crystal & system & functional & remark & initial-state part of the Ta 4f7/2 shift (relative to Ta bonded to 5 Cl in gaseous TaCl5) [eV] \\
\hline
Si(100)-(2×1) with two H atoms per dimer, one at each end & Ta atom (bonded to H and 5 Cl) of intact adsorbed TaCl5, adsorbate coverage of 0.85 per nm² & r2SCAN ΔSCF on r2SCAN+rVV10 geometries & not checked against measurements; less sure for a transition metal in a compound & -0.51 \\